{"compound": "PbSiGe2", "space_group": "Pmn21", "system": "(100) surface, 4.2 Å film", "method": "DFT-LDA", "computed minimum direct band gap [eV]": 0.398}